First-principles data

HSE06+D3(BJ) predicts that Bi substituting for Se (site 7 of 7) in Hf3ZrSSe7 [P3m1] (1 in 21) (remark: doubtful: it includes the strain energy of another functional's geometry) has a substitution energy of 3.24 eV.